Simulation summary

GLLB-SC predicts that W2S3Se in P3m1 (+2% uniaxial strain along [11-20]) has a hole mass (harmonic mean over directions) of 0.669 m_e. DFT (PBE) gives Sr2CP2Cl2 in C2/m, #12 a hole mass (harmonic mean over directions) of 0.851 m_e, a shear modulus (Hill average) of 8.73 GPa, a Young's modulus (Hill average) of 23.93 GPa, a Poisson's ratio (Hill average) of 0.370 and a longitudinal speed of sound in a polycrystal of 3.923 km/s. r2SCAN meta-GGA predicts that Sn3SiO8 in R-3, #148 (+2% [11-20] uniaxial strain) (remark: doubtful) has a hole mass (harmonic mean over directions) of 1.962 m_e. optB88-vdW gives Ti2HfPb3O9 in Cmmm, #65 (remark: doubtful) a hole mass (harmonic mean over directions) of 0.482 m_e. DFT-LDA gives TiSiC2 in P-4m2, #115 a hole mass (harmonic mean over directions) of 1.151 m_e. DFT (PBEsol) gives TiHfSr2O6 in Pmm2, #25 ((001)-plane biaxial strain: +3%, cell clamped out of plane) (remark: doubtful) a hole mass (harmonic mean over directions) of 1.514 m_e. TPSS predicts that anti-Ruddlesden–Popper Ca4As2O in I4/mmm, #139 (ε = +2% along [001], all other strain components zero) has a hole mass (harmonic mean over directions) of 0.327 m_e. DFT (PBE) gives ZrHfLaKO6 in I-4, #82 a hole mass (harmonic mean over directions) of 1.342 m_e. r2SCAN+rVV10 predicts that Y2Tl2S3O in Pm, #6 (ε_biax = +1% in the (001) plane) has a hole mass (harmonic mean over directions) of 0.434 m_e. DFT (PBE) gives LiNbO3-type ZnGeO3 in R3c a hole mass (harmonic mean over directions) of 2.704 m_e. DFT (PBE) predicts that WMo3S6Se2 in Cm has a hole mass (harmonic mean over directions) of 0.804 m_e. r2SCAN meta-GGA gives YSc2InN4 in P2/m (+2.4% biaxial strain in the (001) plane) a hole mass (harmonic mean over directions) of 0.423 m_e, an energy relative to the unstrained cell of 18.22 meV/atom and a mean in-plane stress, positive in tension of 9.592 GPa. As measured, unstrained ZnO (P63mc) has a hole mass of 0.59 m_e (overall value). PBE+U gives wurtzite ZnO in P63mc (-2% uniaxial strain along [1-100]) a hole mass (harmonic mean over directions) of 0.622 m_e. DFT-LDA predicts that WCs4TeO6 in P3, #143 (sheared by +6.75% between the [1-100] and [11-20] axes) (remark: doubtful) has a hole mass (harmonic mean over directions) of 1.250 m_e. GLLB-SC predicts that AlSc3N4 in P-43m, #215 (-0.75% [110] uniaxial strain) has a hole mass (harmonic mean over directions) of 2.665 m_e. DFT (PBEsol) gives a two-dimensional crystal of GaIn3Te2Se2 (ΔL/L_0 = +2% along the in-plane direction orthogonal to a shortest lattice vector, other dimensions clamped) a hole mass (harmonic mean over directions) of 2.772 m_e, an energy relative to the unstrained cell of 1.813 meV/atom and a uniaxial stress, positive in tension of 0.980 N/m. AM05 gives TiZrBa2O6 in Fm-3m, #225 a hole mass (harmonic mean over directions) of 1.145 m_e. r2SCAN meta-GGA gives MgO in Fm-3m (+1% biaxial strain in the (001) plane) a hole mass (harmonic mean over directions) of 0.897 m_e, an energy relative to the unstrained cell of 1.791 meV/atom and a mean in-plane stress, positive in tension of 3.360 GPa. PBE+D3(BJ) predicts that In3GaSe3S in P3m1 has a hole mass (harmonic mean over directions) of 0.150 m_e, a shear modulus (Hill average) of 15.86 GPa, a Young's modulus (Hill average) of 40.09 GPa, an elastic constant C11 of 70.97 GPa and an elastic constant C12 of 22.97 GPa. DFT-LDA predicts that CdPbTe2 in R3m, #160 has a hole mass (harmonic mean over directions) of 0.344 m_e. In the lab, unstrained C (diamond, Fd-3m) shows a hole mass of 0.75 m_e (298 K). PBEsol+D3 gives carbon in Fd-3m, #227 (ε_biax = -1.5% in the (001) plane) a hole mass (harmonic mean over directions) of 0.338 m_e. DFT (PBEsol) predicts that InGa4P3As2 in R3m (-2% biaxial strain in the (10-10) plane) has a hole mass (harmonic mean over directions) of 0.160 m_e, an energy relative to the unstrained cell of 9.058 meV/atom and a mean in-plane stress, positive in tension of -3.244 GPa. DFT (PBE) predicts that PbB2SiO6 in R-3, #148 (at the lattice parameters of PbB2GeO6) (remark: doubtful) has a hole mass (harmonic mean over directions) of 2.002 m_e. PBE+D3(BJ) gives Zn2CdMgTe4 in Cm, #8 a hole mass (harmonic mean over directions) of 0.242 m_e. DFT (PBE) gives barium metatitanate in Amm2, #38 (remark: doubtful) a hole mass (harmonic mean over directions) of 1.224 m_e. DFT (PBEsol) predicts that BST 50/50 in I4mm, #107 (sheared by +4.5% between the [001] and [100] axes) (remark: doubtful) has a hole mass (harmonic mean over directions) of 1.281 m_e. In the lab, SiC (P63mc) shows a hole mass of 1 m_e (4H, 300 K). PBE+D3 gives 4H-SiC in P63mc a hole mass (harmonic mean over directions) of 0.627 m_e. DFT-LDA gives bromine(III) fluoride in Cmc2_1, #36 (+3% [001] uniaxial strain) a hole mass (harmonic mean over directions) of 1.958 m_e. DFT-LDA predicts that Zr2GeSiO8 in I-4, #82 (-1% [100] uniaxial strain) (remark: doubtful) has a hole mass (harmonic mean over directions) of 1.394 m_e. PW91 gives rhombohedral germanium(II) selenide in R3m, #160 (remark: doubtful) a hole mass (harmonic mean over directions) of 0.214 m_e. mBJ gives Sc4GaAl3N8 in Pm (+2% uniaxial strain along [100]) a hole mass (harmonic mean over directions) of 0.447 m_e. r2SCAN+D4 predicts that La2MgO4 in I4/mmm, #139 (sheared by +2.25% between the [110] and [001] axes) (remark: doubtful) has a hole mass (harmonic mean over directions) of 1.710 m_e.